Simulation summary

Task: estimate the ωB97M-V//r²SCAN+rVV10 result for SiHMe3 adsorbed on α-cristobalite SiO2(101) with 4.9 Si-CH3 per nm² (coverage 0.61 per nm², intact) (remark: not checked against measurements).
Answer: adsorption energy E_ads (negative = exothermic) -0.35 eV

Task: estimate the RPBE result for C2H4/Mo(110), clean surface (coverage 0.89 per nm², intact) (remark: the same calculation in r2SCAN+rVV10 missed its lab check; at best metastable, as a reacted form is lower in r2SCAN+rVV10).
Answer: adsorption energy E_ads (negative = exothermic) -0.97 eV